Ba2SiS4 [Ama2], neutral Ba vacancy (11-fold site), 28-atom cell; DFT-r2SCAN; net spin moment of the cell: 2 μB; largest spin moment on one atom: 0.385 μB
chalcopyrite AlAgS2, point defect Fe(Al), 25% Fe doping; DFT-HSE06; theoretical widest gap near the Fermi level: 1.889 eV; theoretical gap between filled and empty levels: 1.889 eV; net spin moment of the cell: 5 μB; largest spin moment on one atom: 3.904 μB; vs experimental value: undoped AlAgS2 (chalcopyrite, I-42d): band gap 3.13 eV
Ce2U2B3C5 [Pmm2]; DFT-PBEsol; theoretical band gap: 0.0 eV
CuFe2Zr3(110) surface [P4/mmm], film thickness 6.6 Å; DFT-HSE06; density of states within about 0.2 eV of the Fermi level: 0.533 states/eV per atom
Zn2BeSSe2(100) surface [Imm2], film thickness 5.7 Å; sX-LDA; theoretical smallest direct gap: 2.971 eV
VHf4N4(100) surface [I4/m], film thickness 3.4 Å; DFT-PBEsol; density of states within about 0.2 eV of the Fermi level: 0.495 states/eV per atom; spin polarisation near the Fermi level: 11.69 %
Cu5Ag4 [Cm], point defect Co(Cu) (site 2 of 5), substituted fraction x = 1/20; DFT-r2SCAN; substitution energy: 0.7 eV
FeCoHfSi2 [I-4m2], neutral Si-on-Co antisite, 25-atom cell; rVV10; density of states within about 0.4 eV of the Fermi level: 0.551 states/eV per atom
Cr3Au5 [Cmmm]; DFT-HSE06 (remark: not the ground state); formation energy: -0.1 eV per atom
Gd2Ge2O7(110) surface [C2/m], film thickness 11.1 Å; rigid-ion Morse (force field); surface energy: 0.9 J/m²
AgCuNiSn [R-3m]; PET-OMat-S (machine-learned potential) (remark: without LO-TO splitting); highest zone-center phonon: 179 cm⁻¹
Zn3Pd2PtZr3 [P31m], point defect In(Pd), substituted fraction x = 1/6; DFT-r2SCAN; lattice constant a: 7.177 Å; lattice constant c: 3.563 Å; mean distance from the doped site to its 9 nearest neighbours: 2.880 Å; change in volume per atom: 1.750 %
YbH2O2Cl [P21/m], point defect S(Cl), substituted fraction x = 1/4; OFR2; density of states within about 0.4 eV of the Fermi level: 0.136 states/eV per atom
Al2Cu2Pt3 [R3m], point defect Ag(Pt) (next to 3 Al, 3 Cu and 6 Pt), 8.33% Ag doping; DFT-PBEsol; density of states within about 0.4 eV of the Fermi level: 0.424 states/eV per atom
V2Mo2S7Se [P3m1], point defect Cr(Mo) (site 1 of 2), substituted fraction x = 1/6; PBEsol+DMFT; largest lasting moment of a d shell in the paramagnet: 0.532 μB; largest instantaneous moment of a d shell: 1.947 μB
Nb2MoWSe8 [Pm]; HSE06+D3(BJ) (remark: doubtful: it includes the strain energy of another functional's geometry); energy of mixing from NbMoSe4 and NbWSe4 in the R3m structure: -1.418 meV/atom
RuIr2Co2, (0001) film, about 10 Å thick (on the ordered crystal's own axes); DFT-PBEsol (remark: doubtful); magnetic moment: 0.5 μB per atom
Cs4ClF3 [Pm-3m]; DFT-PBEsol; bulk modulus: 20 GPa
TiRb2F5(010) surface [Immm], film thickness 6.3 Å; DFT-HSE06; ionization energy: 3.8 eV
NiCr2CN [Cmc21]; SevenNet-0 (machine-learned potential); elastic Debye temperature: 413.9 K
Ba2Ti2PN3 [Imma]; DFT-r2SCAN; volume: 18 Å³ per atom
HfZr2Co4Si4 [Imm2]; DFT-r2SCAN; formation energy: -0.8 eV per atom
Ca5S4Se [C2/m], (100) surface, 11.6 Å film; DFT-HSE06; mean distance to the nearest neighbour: 2.706 Å; distance between the film's outermost nuclei: 10.39 Å; shortest distance between two atoms: 2.577 Å
Pd5AuIn3 [P63/mcm], neutral Pd vacancy (11-fold site), 36-atom cell; DFT-HSE06; density of states within about 0.4 eV of the Fermi level: 0.293 states/eV per atom